Simulation summary

According to DFT-r2SCAN, monoclinic TiAl₂BaO₆ [C2/c, #15] has an elastic constant C46 of 28.6 GPa.

According to DFT-r2SCAN, tetragonal Cu₆YGe₂ [P4/mmm, #123] has an imaginary part of the dielectric constant due to interband transitions at 3 eV of 9.4 and an imaginary part of the dielectric constant due to interband transitions at 5 eV of 6.7.

According to DFT-r2SCAN, HfTaMnFe [F-43m] has an occupation n_5d per Hf atom of 3.2, an occupied Hf 5d band center relative to the Fermi level of -2.87 eV, an occupation n_5d per Ta atom of 4.0, an occupied Ta 5d band center relative to the Fermi level of -2.87 eV, an occupation n_3d per Mn atom of 6.0 and an occupied Mn 3d band center relative to the Fermi level of -1.80 eV.

According to r2SCAN+rVV10, cubic ZrAg₃Te₄ [P4̄3m, #215] has a mean Bader charge on silver atoms of 0.00 e, a mean Bader charge on zirconium atoms of 1.68 e and a mean Bader charge on tellurium atoms of -0.42 e.

According to DFT-r2SCAN, orthorhombic Al₃Ti₂Hf [Cmmm, #65] has an atomic volume of 17.0 A^3/atom.

According to DFT-r2SCAN, monoclinic Ga₃PtLa₃ [C2/m, #12] has a compression modulus of 60 GPa.

At the DFT-r2SCAN level, monoclinic Pt₄RuW [C2/m, #12] (remark: metallic, and in good metals electrons carry most of the heat) shows a bulk/shear modulus ratio of 2.21, a v_l of 4.91 km/s, a S-wave velocity V_S of 2.61 km/s, an average speed of sound of 2.91 km/s, a Debye temperature of 352 K and a κ_L,min of 0.93 W m⁻¹ K⁻¹.

According to DFT-r2SCAN, monoclinic Sn₂In₄Sr₃ [C2/m, #12] has an elastic constant C11 of 62.3 GPa, an elastic constant C12 of 29.7 GPa, an elastic constant C13 of 11.7 GPa, an elastic constant C22 of 80.5 GPa, an elastic constant C23 of 24.1 GPa and an elastic constant C33 of 77.6 GPa.

At the DFT-r2SCAN level, orthorhombic HfMnMgS₄ [Imma, #74] shows an occupation n_3d per Mn atom of 5.3, a VBM-referenced center of mass of the occupied Mn 3d partial DOS of -2.89 eV, an occupation n_5d per Hf atom of 2.5, an occupation n_3p per S atom of 5.0 and a VBM-referenced center of mass of the occupied S 3p partial DOS of -3.39 eV.

At the DFT-r2SCAN level, Na5GaGe2 [P21/m] shows an average atomic basin volume of sodium from Bader analysis of 12.0 Å³, an average atomic basin volume of gallium from Bader analysis of 37.2 Å³ and an average atomic basin volume of germanium from Bader analysis of 56.5 Å³.

At the DFT-r2SCAN level, Sr3Sn13 [Amm2] shows a Fermi-level density of states of 0.44 per eV per atom.

At the DFT-r2SCAN level, tetragonal Ag₂LaF₈ [I422, #97] shows a formation energy from the elements of -2.36 eV atom⁻¹.

At the DFT-r2SCAN level, tetragonal Cu₃Pd₄Fe [P4/mmm, #123] shows a real part of the dielectric function at 633 nm of -16 and an optical dielectric constant (imaginary part, 633 nm) of 25.

At the r2SCAN+U shifted to the HSE06 gap level, monoclinic WCaBO₅ [C2/c, #15] shows an absorption threshold for vertical transitions at α = 10 μm⁻¹ of 2.01 eV and a maximum theoretical PV efficiency for a 0.5-micrometer-thick absorber (direct absorption only) of 22.0 %.

At the r2SCAN+rVV10 shifted to the HSE06 gap level, C15H16N2O2 [P-1] shows a refractive index in the long-wavelength limit of 1.73, a high-frequency dielectric constant ε_∞ of 3.00, a real refractive index (589 nm) of 1.77, a zero-frequency electronic birefringence Δn(0) of 0.241, a birefringence (λ = 589 nm) of 0.274 and a V_d of 23.

At the DFT-r2SCAN level, orthorhombic TaMgB₄ [Immm, #71] shows an unscreened plasma energy of the conduction electrons of 5.53 eV, a smallest eigenvalue of the unscreened plasma frequency tensor of 4.12 eV, a lowest-energy plasmon of 22.48 eV, a total solar absorptance of an opaque surface of 47 %, a visible transmittance T_vis at a film thickness of 10 nm of 29 % and a width of the hyperbolic frequency range of 0.00 eV.

According to DFT-r2SCAN, triclinic SrCuSe₂O₈ [P1̄, #2] has a formation energy from the elements of -1.21 eV atom⁻¹.

According to DFT-HSE06, orthorhombic SrF₂ has a calculated minimum direct band gap of 9.42 eV and a calculated band gap including spin-orbit coupling of 9.40 eV.

At the r2SCAN shifted to the HSE06 gap level, SrAg2PuF8 [Pmmm] shows a refractive index in the long-wavelength limit of 1.65, a high-frequency dielectric constant ε_∞ of 2.71, a real refractive index (589 nm) of 1.71, a zero-frequency electronic birefringence Δn(0) of 0.031, a birefringence (λ = 589 nm) of 0.055 and an absorption threshold for vertical transitions at α = 1 μm⁻¹ of 2.36 eV.

According to DFT-r2SCAN, rhombohedral Zn₅Au₁₂Sr₂ [R3̄m, #166] has a ħω_p of 5.05 eV, an rms band velocity at the Fermi level of 7.52 ×10⁵ m/s, a product of electrical resistivity ρ and carrier mean free path λ of 15.7 ×10⁻¹⁶ Ω m², a min. plasma freq. of 4.77 eV, an ω_p,max of 5.56 eV and a figure of merit ρλ along the optimal transport axis of 13.5 ×10⁻¹⁶ Ω m².

At the r2SCAN+rVV10 level, orthorhombic UAuFrSe₃ [Cmcm, #63] shows a zz component of the Fr electric-field-gradient tensor in its principal axis system of 16.6 ×10²¹ V/m² and a η_Q(Fr) of 0.45.

According to DFT-r2SCAN, hexagonal Nb₃C₂P [P6₃/mmc, #194] has a real part of the dielectric function at 633 nm of -3.8 and an optical dielectric constant (imaginary part, 633 nm) of 25.

At the DFT-r2SCAN level, monoclinic TiCoTlS₃ [P2₁/m, #11] shows a formation energy from the elements of -1.00 eV atom⁻¹.

At the DFT-r2SCAN level, Ti6Pd5Au [Immm] shows a Ti 3d contribution to N(E_F) in states per eV per Ti atom of 1.11, a Pd 4d contribution to N(E_F) in states per eV per Pd atom of 0.28 and an Au 5d contribution to N(E_F) in states per eV per Au atom of 0.14.